First-principles data

Q: What does r2SCAN ΔSCF on HSE06 geometries give for an In atom (bonded to 5 O at 2.04 to 2.23 Å; 2.4 Å from the defect's centre; 2.5 Å into the amorphous In3GaZn2O8 from the interface) at an O vacancy (charge +2; 1.6 Å into the amorphous In3GaZn2O8 from the interface) in a stack of a-HfO2/a-In3GaZn2O8 stack (remark: atoms' shifts narrowly missed their lab check; one small model of the interface; includes a wider rearrangement of the stack)?
A: The E_B − ⟨E_B⟩ for In 3d (average taken inside the amorphous In3GaZn2O8 without the defect) is 0.47 eV.

Task: estimate the r2SCAN on r2SCAN+rVV10 geometries result for the reaction Si-O + H2O → Si-OH + H-O of one molecule with one Si-O bond in amorphous Zn2SiO4 (at one 1.6 Å bond picked for a low transition state, with the attacked Si bonded to 4 O, and the leaving O to 1 Si and 1 Zn at an angle of 109° to the bond) (remark: not checked against measurements; a learned potential made the glass; other bonds change too; the search is unsure in glasses with a metal).
Answer: reactant complex energy with respect to the isolated molecule and the empty glass -0.84 eV

Task: estimate the PBE0-D3(BJ)//ωB97X-D3(BJ) result for dissociative electron capture by gaseous CrOCl to give CrO⁻ and atomic chlorine (remark: not checked against measurements; a ground state's spin is unsure).
Answer: thermochemical threshold E_th(0 K) 3.10 eV

Task: estimate the HSE06 on r2SCAN+rVV10 geometries result for wurtzite-type GaN with erbium substituted on 41.7% of the cation sites (zero external stress, random alloy modelled by one Ga28Er20N48 SQS) (remark: this method missed its lab check; 4f levels left out).
Answer: calculated VBM–CBM gap (counting any defect levels) 2.99 eV

Task: estimate the r2SCAN result for the 24 Ga atoms in a-Ga-Zn-O (cation ratio Ga:Zn = 1:2) (pristine, quenched model 1) (remark: not checked against measurements; a learned potential made the glass).
Answer: σ of the initial-state Ga 1s CLS over atoms 0.24 eV, lowest Ga 1s core-electron binding energy (CEBE) shift from the site average in the initial-state picture -0.61 eV and maximum initial-state Ga 1s binding-energy shift relative to the mean over these atoms 0.41 eV

Task: estimate the transition-state theory on CCSD(T)//PBE0-D3(BJ) result for the gas-phase reaction ZrEt(OMe)3 → ZrH(OMe)3 + C2H4 (remark: not checked against measurements).
Answer: base-10 logarithm of the high-pressure limiting rate constant (in s⁻¹) at 200 °C -3.1, base-10 logarithm of the high-pressure limiting rate constant (in s⁻¹) at 300 °C -0.3 and base-10 logarithm of the high-pressure limiting rate constant (in s⁻¹) at 400 °C 1.7

Task: estimate the rev-vdW-DF2 result for HCN adsorbed on Al-terminated RuAl(100).
Answer: d_C–N of the adsorbed species 1.37 angstrom

Task: estimate the r2SCAN-D4//ωB97X-D3(BJ) result for the gas-phase dissociation ZnCl(NSi2H6) → ZnCl + NSi2H6 (remark: not checked against measurements).
Answer: bond dissociation energy D_0 3.65 eV

Task: estimate the ωB97M-V/SMD//B3LYP-D4 result for the second transition state in the aqueous cleavage of the Si-O bond of Si(CH3)3-OSiH3 (a cluster model of a low-k organosilicate) by NH2OH (by its O) (3 further explicit waters, etchant at 1 mol/L, associative path; at this point: Si-O breaks).
Answer: WBI of the Si–O bond to the leaving group 0.12, IAO charge on the central Si atom 1.52 e and IAO atomic charge on the departing O atom -1.04 e

Q: What does PBEsol with a finer k-mesh on r2SCAN+rVV10 geometries give for a shorted capacitor of tetragonal (P4mm) PbZr0.5Ti0.5O3 (001) between VO2-ended SrVO3(001) electrodes (17 cation planes thick, ending in PbO, ordered alloy, cubic perovskite SrVO3 strained to fit the film, abrupt single-domain model) (remark: the same calculation in HSE06 missed its lab check; sensitive to spin; a band edge is near the Fermi level in r2SCAN+rVV10, so carriers may spill into the film)?
A: The electron Schottky barrier height with polarization pointing away from the interface is 1.07 eV, the φ_Bn at the interface where P points from the film into the electrode is -0.01 eV, the hole Schottky barrier height with polarization pointing away from the interface is 1.33 eV and the E_F − E_V at the interface that the polarisation points towards is 2.42 eV.

Task: estimate the HSE06 on r2SCAN geometries result for an O atom (bonded to 3 In and 1 Ga; 3.02 Å from the defect) at an O vacancy (charge 0; the missing O was bonded to 2 In and 1 Zn; nearest metals In at 1.8 Å, In at 1.9 Å, Zn at 2.0 Å, Ga at 3.0 Å and Zn at 3.4 Å) in a-InGaZnO4 (cooling rate 3 K/ps) (remark: such values missed their lab check; a learned potential made the glass).
Answer: nuclear quadrupole coupling constant C_Q of ¹⁷O 2.25 MHz

Task: estimate the HSE06 (partly with r2SCAN force constants) + T-matrix and Boltzmann transport result for an Al dopant on a Ge site (AlGe) in rutile germania (-1 charge state, 1 × 10²⁰ defects per cm³, at 300 K within the relaxation time approximation, excluding scattering by free carriers) (remark: the same calculation in r2SCAN missed its lab check on dopants that give free carriers; the defect's scattering is probably a little low).
Answer: phonon frequency at 50% cumulative lattice thermal conductivity 3.9 THz and phonon mean free path (MFP) at which cumulative κ reaches 50% of the total 73 nm

Task: estimate the rev-vdW-DF2 result for solid Zr(C14H18Si2)(NEt2)2 (C14H18Si2 has SMILES C[Si]1(C)c2ccc[c-]2[Si](C)(C)c2ccc[c-]21) (molecular crystal, space group P21/c, 4 formula units per primitive cell).
Answer: mean r(Zr–N) 2.121 angstrom, mean r(Zr–C) 2.593 angstrom, closest approach of carbon and hydrogen atoms in different molecules 2.68 angstrom, minimum intermolecular H–H distance 2.14 angstrom and closest approach of silicon and hydrogen atoms in different molecules 3.20 angstrom

Q: What does r2SCAN give for an O atom (bonded to 1 In, 1 Ga and 1 Zn; 3.62 Å from the defect) at interstitial H (charge -1; as a hydroxyl; nearest metals Ga at 2.4 Å, Zn at 2.7 Å, Ga at 2.9 Å, In at 3.1 Å and In at 3.2 Å) in a-InGaZnO (In:Ga:Zn = 1:3:2) (remark: not checked against measurements; a learned potential made the glass; metals trap two of the electrons, and in HSE06 such forms are almost never as stable as charge +1; includes a lasting rearrangement of the glass; without the cell's charged background, about 0.2 eV higher per unit of positive charge; with the core hole its sign may differ)?
A: The initial-state O 1s core-level shift (CLS) from the mean O binding energy in the defect-free film is 0.26 eV and the O 1s BE shift (initial state only, same atom, defective minus pristine) is 0.01 eV.

Q: What does r2SCAN on HSE06 geometries give for a Si vacancy (VSi) in HfSiO4 (hafnium orthosilicate) in I4_1/amd (charge -3, spin 1/2, about Cs symmetry, nucleus: O with 2 Hf at 1.91 to 1.97 Å, 2.6 Å from the atom with the most spin) (remark: this charge is never the stable one; in a test radical the isotropic part was over 25% off the all-electron value)?
A: The isotropic part of the ¹⁷O hyperfine tensor is -7.88 MHz and the ¹⁷O dipolar hyperfine coupling T (A∥ = a_iso + 2T) is -3.87 MHz.

Task: estimate the B2GP-PLYP-D3(BJ)//ωB97X-D3(BJ) result for the gas-phase ion-pair formation e⁻ + SnMe3(OAc) → SnMe3⁺ + OAc⁻ + e⁻ (remark: not checked against measurements).
Answer: thermochemical threshold E_th(0 K) 7.28 eV